First-principles data

| formula | symmetry | case | observed | method | remark | effective mass of electrons [m_e] |
|---|---|---|---|---|---|---|
| hexagonal InS₂Sc | #194 | +0.5% biaxial strain in the (10-10) plane | - | DFT-LDA | - | 0.42 |
| fcc Ar | Fm-3m | +0.8% biaxial strain in the (111) plane | unstrained Ar (solid, Fm-3m): electron mass = 0.45 m_e (from Wannier series of CH3I impurity, impurity exciton spectra) | DFT-LDA | - | 0.50 |
| rhombohedral C₃H₁₂InN | #160 | at 3 GPa | - | DFT-LDA | - | 2.06 |
| hexagonal Cl₂CsHgNO₃ | #194 | - | - | r²SCAN | - | 1.07 |
| ZnAl4Sb4S | R3m | on the lattice of ZnAl4As4S | - | r²SCAN | - | 0.24 |
| cubic BaLu₂O₄ | #227 | - | - | r²SCAN | - | 0.40 |
| orthorhombic O₃SiZn | #62 | on the lattice of ZnGeO3 | - | r²SCAN | - | 0.27 |
| triclinic C₁₈H₁₀Cl₂O₂S₂ | #2 | -2.4% uniaxial strain along [100] | - | rVV10 | doubtful | 6.43 |
| triclinic Cl₁₀H₆Pb₄Si₄ | #2 | - | - | GLLB-SC | - | 1.51 |
| tetragonal BeGa₂Te₄ | #82 | +2% biaxial strain in the (001) plane, other dimensions held | - | HLE17 | - | 0.32 |
| hexagonal RbSe₄TlY₂ | #187 | +2% biaxial strain in the (11-20) plane, other dimensions held | - | r²SCAN | doubtful | 0.78 |
| NaGaGeSe4 | I-4 | - | - | HSE | doubtful | 0.29 |
| trigonal AlF₆NiTl | #149 | +3.6% biaxial strain in the (0001) plane, other dimensions held | - | WC | doubtful | 5.77 |
| orthorhombic As₆GaIn₄Sc | #25 | - | - | rSCAN | - | 0.08 |
| rhombohedral Al₄As₄TeZn | #160 | - | - | MS2 | - | 0.35 |
| monoclinic CFSr | #12 | -3% biaxial strain in the (001) plane | - | HSEsol | - | 0.82 |
| orthorhombic Cl₄InNa₂Tl | #74 | - | - | GGA-PBEsol | - | 0.54 |
| trigonal PtS₂Se₄Zr₂ | #156 | - | - | MS-PBEl | - | 0.58 |
| triclinic C₁₀H₁₅N₃O₈ | #1 | at 4 GPa | - | TASK | doubtful | 6.46 |
| monoclinic AlAs₃BGa | #8 | - | - | GGA-PBEsol | doubtful | 0.33 |
| La4InGa3O12 | P-1 | - | - | rMS-RPBEl | - | 0.51 |
| monoclinic C₂H₆Zn | #14 | at 4 GPa | - | TASK | - | 0.86 |
| rhombohedral I₂La₂Pb | #166 | -1% biaxial strain in the (001) plane | - | r2SCAN+D3(BJ) | doubtful | 0.38 |
| KAsTi2O6 | Amm2 | at 6 GPa | - | TPSS | doubtful | 1.00 |
| orthorhombic SiTe | #36 | +1.5% uniaxial strain along [001], other dimensions held | - | r2SCAN+rVV10 | - | 0.23 |
| tetragonal As₄BeHgSi₂ | #82 | - | - | mTASK | - | 0.31 |
| cubic CaF₂ | - | -1.5% biaxial strain in the (110) plane | - | SCAN+rVV10 | - | 0.56 |
| beta-cristobalite O₂Si | #122 | -2.4% biaxial strain in the (100) plane | O2Si (amorphous): electron mass = 0.5 m_e (film, tunnelling effective mass, thermally grown thin oxide, Fowler-Nordheim tunnelling) | r²SCAN | - | 0.53 |
| tetragonal BeGeLiNaSe₄ | #82 | -0.5% uniaxial strain along [001] | - | revTPSS | - | 0.68 |
| tetragonal Ba₄Br₁₀Pb | #87 | - | - | DFT-LDA | - | 1.30 |
| monoclinic C₆Cl₂N₂S₄ | #14 | at 6 GPa | - | DFT-LDA | doubtful: the gap is so narrow that the bands may be inverted | 0.88 |
| monoclinic BiO₃Sc | #9 | +0.75% uniaxial strain along [001] | - | r²SCAN | - | 0.52 |